First-principles data

Task: estimate the DFT-r2SCAN result for MgPbS2 (space group P3m1, No. 156) (at 2 GPa).
Answer: V/N 26.9 Å³/atom

Q: What does DFT-PBEsol give for Ti2ZrAl4O12 (space group R-3, No. 148) (+3% uniaxial strain along [11-20])?
A: The V/N is 9.9 Å³/atom.